First-principles data

Task: estimate the r2SCAN+rVV10 result for AuIrTe4 (P2/m).
Answer: first-neighbor distance r(Ir–Te) 2.66 Å and first-neighbor distance r(Au–Te) 2.71 Å

Task: estimate the r²SCAN result for hexagonal RhZn15 (P-6m2) (remark: metallic, and in good metals electrons carry most of the heat).
Answer: B/G 2.16, longitudinal acoustic velocity 4.63 km/s, shear sound velocity 2.48 km/s, average elastic wave velocity v_m 2.77 km/s, Debye temperature θ_D 343 K and κ_L,min 0.92 W/mK

Task: estimate the r2SCAN+U result for monoclinic RbMnPO4 (P21).
Answer: computed energy gap 3.55 eV

Q: What does r²SCAN give for NaLi2TiF8 (P2/m)?
A: The average Bader volume of Na is 8.4 Å³, the average Bader volume of Li is 3.0 Å³, the average Bader volume of Ti is 6.4 Å³ and the average Bader volume of F is 14.8 Å³.

Task: estimate the r²SCAN result for Hf3NbMn4 (Pmmm).
Answer: N(E_F) including spin-orbit coupling 0.85 per eV per atom and cohesive energy per atom with spin-orbit coupling (SOC) 4.66 eV per atom

Task: estimate the r²SCAN result for orthorhombic HfNiIrPt (Pmmm).
Answer: modulus of the nickel nuclear quadrupole coupling e²Qq/h 8.36 MHz and highest Ni NQR frequency 4.22 MHz

Task: estimate the HSE06+SOC result for monoclinic AgCuGeSe3 (Cc).
Answer: smallest principal electron effective mass 0.078 m₀, largest principal electron effective mass 0.11 m₀, n-type DOS effective mass 0.090 m₀, N_c at 300 K 6.7e+17 cm^-3, m_h* 0.49 m₀ and m_h* in the lightest direction 0.20 m₀

Task: estimate the r2SCAN+rVV10 result for Au2Bi3 (P63/mmc).
Answer: C11 91.0 GPa, C12 80.8 GPa, C13 70.2 GPa, C33 101 GPa and C44 12.7 GPa

Task: estimate the r²SCAN result for tetragonal BiInSbO6 (P42nm).
Answer: N(E_F) including spin-orbit coupling 0.24 per eV per atom

Q: What does r2SCAN+rVV10 give for monoclinic La6Sb2Te3Se (C2/m)?
A: The occupation n_4p per Se atom is 4.5 and the selenium 4p band centre (filled states only, Fermi level at zero) is -4.44 eV.

Q: What does r2SCAN+U shifted to the HSE06 gap give for monoclinic MnFeP4O12 (C2/c)?
A: The n(589 nm) at 43° from the a axis is 1.64, the n (E ∥ b, λ = 589 nm) is 1.65 and the refractive index at 589 nm at 14° to the c axis is 1.67.

Task: estimate the r²SCAN result for monoclinic Hf2MnGe2 (C2/m).
Answer: average QTAIM charge of Hf 1.36 e, average QTAIM charge of Mn 0.07 e and average QTAIM charge of Ge -1.39 e